compound  space group  system  theory  elastic strain energy [meV atom⁻¹]  mean in-plane stress σ∥ (positive = tensile) [GPa]
Sn2GeSi  P-4m2  -0.5% biaxial strain in the (001) plane  DFT-PBEsol  0.429  -0.468